Simulation summary

| formula | space group | case | method | enthalpy of solution of Sb substituting for Si [eV] | ΔH$_{sol}$(Sb on Si site) at saturation [eV] | misfit volume of substitutional antimony on the silicon sublattice [Å^3] | Sb_Si–vacancy binding energy [eV] |
|---|---|---|---|---|---|---|---|
| Zr$_3$Si | P4$_2$/n, no. 86 | antimony dissolved at low concentration | DFT (r2SCAN) | -2.30 | 0.13 | 10.3 | -0.02 |